DFT results

- moschelite (mercurous iodide), +1.5% uniaxial strain along [100], other dimensions held: r²SCAN+D3(BJ) average nearest-neighbor distance 2.694 angstrom, shortest center-to-vertex distance in the Hg coordination polyhedron 2.627 angstrom, d<sub>max</sub> from Hg to its first coordination shell 2.762 angstrom
- L12 Au<sub>3</sub>Ni, at 4 GPa: DFT-r2SCAN mean Fermi speed 5.153 10⁵ m/s
- monoclinic AlB<sub>2</sub>N<sub>2</sub>P in Cm, -1% biaxial strain in the (001) plane: PBE+D3(BJ) cell volume per atom 11.0 Å^3/atom
- CaCl2-type calcium bromide in Pnnm, +1% uniaxial strain along [010]: DFT-PBEsol orientationally averaged effective hole mass (harmonic average) 0.817 m_0, strain-induced change in total energy 0.146 meV atom⁻¹, stress along the uniaxial loading direction (positive for tension) 0.161 GPa